Computed values

With PBEsol ΔSCF on r2SCAN+rVV10 geometries, we obtain for a Br atom (bonded to 3 Ru of the surface) of reacted TiBr4 (split into Br3Ti (on O and Ru) and Br (on Ru)) on Ru(0001)-p(2×2)-O (θ = 1/4, hcp sites) (adsorbate coverage of 0.99 per nm²) (remark: not checked against measurements; other products may be lower) a Br 3d5/2 binding energy shift relative to Br bonded to Ti in gas-phase TiBr₄ (work function of the adsorbate-free surface added) of -1.48 eV. With r2SCAN ΔSCF on r2SCAN+rVV10 geometries, we obtain for a Br atom (no bond to the surface; accepting 2 H bonds from N, accepting 2 H bonds from O) of reacted HBr (split into Br (with no bond to the surface) and H (on O)) on AlN(10-10), with one OH on each top Al and one H on each top N (coverage 1.08 per nm²) (remark: not checked against measurements; the surface is metastable, as it has a lower form; other products may be lower) a Br 3d5/2 BE shift (reference: Br attached to H in HBr vapor) of -4.45 eV, a Br 3d5/2 binding-energy shift excluding final-state relaxation, relative to Br bound to H in gaseous HBr of -2.33 eV and a Br 3d5/2 BE shift due to final-state effects, referenced to Br bound to H in HBr vapor of -2.12 eV. With r2SCAN ΔSCF on r2SCAN+rVV10 geometries, we obtain for a Br atom (bonded to 3 Co of the surface; one of 2 alike) of reacted Br2 (split into 2 × Br (on Co)) on bare Co(0001) (coverage 1.19 per nm²) (remark: not checked against measurements; other products may be lower) a Br 3d5/2 XPS BE shift (ref. Br bonded to Br in Br₂ gas, adsorbate-free surface WF added) of -3.43 eV, an initial-state contribution to the Br 3d5/2 core-level shift relative to Br bonded to Br in gas-phase Br₂ (work function of the adsorbate-free surface added) of -0.20 eV and a final-state contribution ΔE_final to the Br 3d5/2 BE shift from Br bonded to a neighboring Br in gaseous Br₂ (vacuum-referenced by adding the adsorbate-free surface's work function) of -3.23 eV. Calculations on a Br atom (bonded to Ti; one of 4 alike) of intact adsorbed TiBr4 on trimethylsilylated α-cristobalite SiO₂(101) (2.4 OSiMe3/nm², 2.4 OH/nm²) (adsorbate coverage of 0.61 per nm²) with PBEsol ΔSCF on r2SCAN+rVV10 geometries (remark: not checked against measurements; one of several forms of this termination) yield a Br 3d5/2 BE shift (reference: Br attached to Ti in TiBr₄ vapor) of -1.95 eV.